Computed values

r2SCAN+rVV10 predicts that a neutral vacant oxygen site in Sr2IrO4 in I41/acd, no. 142 has a net moment change per monovacancy (ΔM_vac) of 0.25 Bohr magnetons.

r²SCAN predicts that nickeline (NiAs) in P63/mmc has a ρ of 7.87 g/cm³, an E_hull (compound itself excluded from the hull) of 8 meV atom⁻¹, a cohesive energy of 4.05 eV atom⁻¹ and a density of states at the Fermi energy of 0.46 per eV per atom. Measurements on it find a density of 7.57 g/cm³ (niccolite, 273 K).